formula; space group; system; theory; remark; result
tetragonal MgZnGeS4; I-4; -; DFT (r2SCAN); -; formation energy -0.92 eV/atom
cubic Y3AlO; Pm-3m; -; PET-OMAD-S (machine-learned potential); -; "speed of sound (longitudinal, polycrystalline) 5.604 km/s; S-wave velocity of the polycrystalline material 3.327 km/s; elastic Debye temperature θD 400.3 K"
tetragonal SrCu2Te2; I4/mmm; -; rev-vdW-DF2; -; average volume per atom 24.8 A^3/atom
rhombohedral double perovskite Ba2BiTaO6; -; +2% biaxial strain parallel to (10-10); DFT (r2SCAN); -; average volume per atom 16.0 A^3/atom
rhombohedral HfZrSnSe6; R3; -; vdW-DF-cx; -; formation energy -1.02 eV/atom
TiSnPtS6; P3m1; +3.6% shear strain between [1-100] and [11-20]; rVV10; "doubtful: the cells may differ in a second way, such as a distortion that only some of them made, so their differences needn't come from the stated change; without LO-TO splitting"; top zone-centre optical mode 350 1/cm
monoclinic CdHg2BeS4; Cm; -; hybrid DFT (HSE06); -; computed minimum direct energy gap 1.560 eV
tetragonal TiNbO4; I-4m2; -; AM05; -; net magnetic moment μ 0.10 μB per atom